HSE run on self-trapped holes (a peroxide at charge +2) in amorphous InGaZnO4 (cooled at 270 K/ps), on atoms within a few Å of an O site at the top of the valence band, originally bonded to Ga at 1.86 Å, Zn at 1.93 Å, In at 2.09 Å (remark: a learned potential made the glass; not checked against measurements, and a related check on crystals missed; a single hole may be bound too weakly; one site in one model) finished: effective correlation energy U = -0.54 eV